DFT results

Task: estimate the r2SCAN meta-GGA result for Hf4NbFe5 (P4/mmm) (spins alternating (110) planes).
Answer: density of states within about 0.4 eV of the Fermi level 0.523 states/eV per atom and largest spin moment on one atom 1.138 μB

Task: estimate the r2SCAN meta-GGA result for TaSi5C6 (P-4m2).
Answer: density of states within about 0.4 eV of the Fermi level 0.197 states/eV per atom, shear modulus (Hill average) 136.3 GPa, Young's modulus (Hill average) 338.9 GPa, elastic constant C11 472.1 GPa, elastic constant C12 34.18 GPa and elastic constant C13 146.3 GPa

Q: What does GGA-PBEsol give for TiWO4 (C2/m) (on the lattice of TiVO4)?
A: The density of states within about 0.4 eV of the Fermi level is 0.469 states/eV per atom.

Task: estimate the HSE06 hybrid DFT result for lead tin mercury selenide (PbSn4HgSe6) (P2/m).
Answer: density of states within about 0.4 eV of the Fermi level 0.139 states/eV per atom

Task: estimate the vdW-DF2 result for InSbSeTe2 (R-3m) (R-3m atomic arrangement with 0% mixed pairs) (remark: doubtful).
Answer: density of states within about 0.4 eV of the Fermi level 0.365 states/eV per atom

Task: estimate the rVV10 result for manganese vanadium boride (MnV5B8) (C2).
Answer: density of states within about 0.4 eV of the Fermi level 0.471 states/eV per atom, spin polarisation near the Fermi level 8.70 % and largest spin moment on one atom 1.058 μB

Task: estimate the rVV10 result for MnNb2S4Se2 (P3m1) (without spin polarization).
Answer: density of states within about 0.4 eV of the Fermi level 0.786 states/eV per atom and energy relative to the ferromagnetic start 179.6 meV per Mn atom

Q: What does mBEEF give for intermetallic Ti6NbWFe4 (I4/mmm)?
A: The density of states within about 0.4 eV of the Fermi level is 0.599 states/eV per atom.

Task: estimate the rVV10 result for W3VS6Te2 (Imm2).
Answer: density of states within about 0.4 eV of the Fermi level 0.340 states/eV per atom

Q: What does r2SCAN meta-GGA give for CoNi12Ag3 (P4/mmm)?
A: The density of states within about 0.4 eV of the Fermi level is 1.091 states/eV per atom, the spin polarisation near the Fermi level is -72.40 % and the largest spin moment on one atom is 2.086 μB.

Q: What does r2SCAN meta-GGA give for TiMoSi2C4 (P3m1)?
A: The density of states within about 0.4 eV of the Fermi level is 0.289 states/eV per atom.

Task: estimate the DFT-LDA result for chromium bismuth telluride (Cr2BiTe6) (P-31m) (antiferromagnetic order between adjacent (11-20) planes).
Answer: density of states within about 0.4 eV of the Fermi level 0.583 states/eV per atom and largest spin moment on one atom 2.825 μB

Task: estimate the r2SCAN-L result for Co3AsO8 (R-3m) (remark: doubtful: the average over energy may be far from the value at the Fermi level itself, and can even change the other way).
Answer: density of states within about 0.4 eV of the Fermi level 0.638 states/eV per atom

Task: estimate the GGA-PBEsol result for Pt2Ni3CuAl6 (Amm2).
Answer: density of states within about 0.4 eV of the Fermi level 0.336 states/eV per atom

Q: What does GGA-PBEsol give for intermetallic Al2Ru (P4/mmm)?
A: The density of states within about 0.4 eV of the Fermi level is 0.399 states/eV per atom.

Q: What does GGA-PBEsol give for intermetallic HfTa3Nb2Ru6 (P4mm)?
A: The density of states within about 0.4 eV of the Fermi level is 0.857 states/eV per atom, the shear modulus (Hill average) is 81.98 GPa, the Young's modulus (Hill average) is 221.4 GPa, the elastic constant C11 is 385.1 GPa, the elastic constant C12 is 160.3 GPa and the elastic constant C13 is 200.8 GPa.

Q: What does TM give for intermetallic Ir4CuNi3 (Pmm2)?
A: The density of states within about 0.4 eV of the Fermi level is 1.277 states/eV per atom.

Q: What does r2SCAN meta-GGA give for Ti6Al3C2N (P6322) (under biaxial strain of +0.75% in the (0001) plane)?
A: The density of states within about 0.4 eV of the Fermi level is 0.382 states/eV per atom, the energy relative to the unstrained cell is 1.360 meV/atom and the mean in-plane stress, positive in tension is 2.579 GPa.

Q: What does OFR2 give for ordered ZrPtSe2.5Te1.5 (Pm) (under uniaxial strain of -0.8% in the [100] direction)?
A: The density of states within about 0.4 eV of the Fermi level is 0.245 states/eV per atom.

Q: What does r2SCAN meta-GGA give for La4PtSeS2 (Imma) (Imma atomic arrangement with 46% mixed pairs)?
A: The density of states within about 0.4 eV of the Fermi level is 0.657 states/eV per atom and the energy relative to the P2/m order is 0.677 meV/atom.

Task: estimate the GGA-PBEsol result for U2CoS5 (C2/c) (+3% biaxial strain in the (001) plane).
Answer: density of states within about 0.4 eV of the Fermi level 1.432 states/eV per atom, spin polarisation near the Fermi level 69.14 %, largest spin moment on one atom 1.589 μB, energy relative to the unstrained cell 9.623 meV/atom and mean in-plane stress, positive in tension 2.580 GPa

Q: What does r2SCAN+rVV10 give for GaAl5N5Sb (P3m1) (under biaxial strain of +2.25% in the (0001) plane)?
A: The density of states within about 0.4 eV of the Fermi level is 0.095 states/eV per atom, the energy relative to the unstrained cell is 14.80 meV/atom and the mean in-plane stress, positive in tension is 7.864 GPa.

Q: What does r2SCAN meta-GGA give for intermetallic SrPdFeBi2 (F222)?
A: The density of states within about 0.4 eV of the Fermi level is 0.503 states/eV per atom and the largest spin moment on one atom is 2.892 μB.

Task: estimate the BEEF-vdW result for C12H12Br2Cl2AuN2 (P-1).
Answer: density of states within about 0.4 eV of the Fermi level 0.091 states/eV per atom

Q: What does r2SCAN+D3(BJ) give for C24H12Cl4N4O2S8 (P-1)?
A: The density of states within about 0.4 eV of the Fermi level is 0.078 states/eV per atom.

Task: estimate the GGA-PBEsol result for intermetallic Au3AgIn3Sn2 (C2221).
Answer: density of states within about 0.4 eV of the Fermi level 0.362 states/eV per atom

Task: estimate the HSE06 hybrid DFT result for magnesium nickel telluride (MgNi2Te3) (P6322).
Answer: density of states within about 0.4 eV of the Fermi level 0.417 states/eV per atom

Task: estimate the r2SCAN+rVV10 result for intermetallic Ca2Ag2ZnNi7 (Pm).
Answer: density of states within about 0.4 eV of the Fermi level 0.946 states/eV per atom

Task: estimate the GGA-PBEsol result for ruthenium nickel arsenide (Ru2Ni9As) (P4/mmm).
Answer: density of states within about 0.4 eV of the Fermi level 1.595 states/eV per atom

Q: What does GGA-PBEsol give for NiVO4 (P2/c) (at 1.5 GPa)?
A: The density of states within about 0.4 eV of the Fermi level is 0.442 states/eV per atom, the spin polarisation near the Fermi level is 33.34 % and the largest spin moment on one atom is 0.581 μB.

Task: estimate the vdW-DF3-opt1 result for tantalum tungsten titanium selenide (Ta2WTiSe8) (P-6m2).
Answer: density of states within about 0.4 eV of the Fermi level 0.486 states/eV per atom

Task: estimate the r2SCAN meta-GGA result for ordered Fe3Al0.75Ga0.25 (Imm2) (without spin polarization).
Answer: density of states within about 0.4 eV of the Fermi level 1.939 states/eV per atom